DFT results

compound & system & functional & formation energy with Fermi level at valence band top (charge +2) [eV] & formation energy with Fermi level at valence band top (charge +1) [eV] & formation energy with Fermi level at valence band top (charge 0) [eV] & formation energy with Fermi level at valence band top (charge -1) [eV] & formation energy with Fermi level at valence band top (charge -2) [eV] \\
\hline
CuAu-ordered AlGaN$_{2}$ & N-on-Al antisite (N$_\text{Al}$), growth conditions giving the lowest defect formation energy & r2SCAN with HSE06 band edges & 5.98 & 7.04 & 9.33 & 11.85 & 15.88 \\